Simulation summary

When ScNb3O9 (C2/c) is calculated with HSE06 hybrid DFT, the calculated band gap E_g is 5.2 eV.